orthorhombic InGaNAs in Pmc21 / PBEsol / formation energy -0.15 eV/atom
Ti3Rh3Pt3Cu2Pd in P-1 / HSE06 / density of states within about 0.4 eV of the Fermi level 0.229 states/eV per atom / energy of mixing from TiRhPtPd and TiRhPtCu in the Pmmm structure -8.238 meV/atom
MnS2 (manganese disulfide), Fe at the Mn position in a sheet, 25% Fe doping / PBEsol / density of states within about 0.4 eV of the Fermi level 0.514 states/eV per atom / spin polarisation near the Fermi level -33.33 % / net spin moment of the cell 9.054 μB / largest spin moment on one atom 2.455 μB
trigonal Co2Ag in P-3m1, (10-10) surface plane, 4.5 Å slab / HSE06 / density of states within about 0.2 eV of the Fermi level 0.282 states/eV per atom / spin polarisation near the Fermi level -19.66 % / largest spin moment on one atom 2.167 μB